First-principles data

Calculations on a hydroxyl's O at an O vacancy holding two H (charge +2) in amorphous InGaZnO4 (a-InGaZnO4) with DFT (r2SCAN) (remark: such values missed their lab check; a learned potential made the glass; some sites aren't minima in HSE06; some sites include a lasting rearrangement of the glass) yield an absolute value of C_Q(¹⁷O), averaged over 15 sites of 5.52 MHz, a ¹⁷O C_Q magnitude (min of 15 sites) of 3.77 MHz, an unsigned ¹⁷O QCC (C_Q), max. over 15 sites of 7.47 MHz, a spread (1 s.d.) in the absolute value of the nuclear quadrupole coupling constant C_Q of ¹⁷O among 15 sites of 0.92 MHz, a mean magnitude of the ¹⁷O quadrupolar coupling constant C_Q over the 4 sites coordinated by 1 In and 1 Ga of 5.25 MHz and a size of the quadrupole coupling C_Q of ¹⁷O (mean over the 3 sites where it's bonded to 1 In, 1 Ga and 1 Zn) of 5.49 MHz.

Calculations on the O atom (of those within 4 Å) whose 1s level changes most at interstitial H (charge -1) in amorphous mixed oxide of indium, gallium and zinc in the atomic proportions 1:3:6 with LAK on r2SCAN geometries (remark: such values missed their lab check; a learned potential made the glass; some sites include a lasting rearrangement of the glass; most sites probably have a lower form) yield an absolute value of C_Q(¹⁷O), averaged over 16 sites of 3.59 MHz, a ¹⁷O C_Q magnitude (min of 16 sites) of 2.16 MHz, an unsigned ¹⁷O QCC (C_Q), max. over 16 sites of 5.21 MHz, a spread (1 s.d.) in the absolute value of the nuclear quadrupole coupling constant C_Q of ¹⁷O among 16 sites of 0.96 MHz, a mean magnitude of the ¹⁷O quadrupolar coupling constant C_Q over the 3 sites coordinated by 2 Ga and 1 Zn of 4.47 MHz and a mean magnitude of the ¹⁷O quadrupolar coupling constant C_Q over the 5 sites coordinated by 1 Ga and 2 Zn of 3.64 MHz.

Calculations on the O atom (of those within 4 Å) whose 1s level changes most at an O vacancy (charge +2) in amorphous In-Ga-Zn oxide (In:Ga:Zn = 2:3:1) with HSE06 on r2SCAN geometries (remark: such values missed their lab check; a learned potential made the glass; some sites include a lasting rearrangement of the glass) yield an absolute value of C_Q(¹⁷O), averaged over 7 sites of 4.40 MHz, a ¹⁷O C_Q magnitude (min of 7 sites) of 3.06 MHz, an unsigned ¹⁷O QCC (C_Q), max. over 7 sites of 5.68 MHz and a spread (1 s.d.) in the absolute value of the nuclear quadrupole coupling constant C_Q of ¹⁷O among 7 sites of 1.00 MHz.

With DFT (r2SCAN), we obtain for a hydroxyl's O at interstitial H (charge +1) in amorphous mixed oxide of indium, gallium and zinc in the atomic proportions 1:1:2 (remark: such values missed their lab check; a learned potential made the glass; some sites include a lasting rearrangement of the glass) a mean magnitude of the ¹⁷O quadrupolar coupling constant C_Q over the 6 sites coordinated by 1 In and 2 Zn of 5.38 MHz.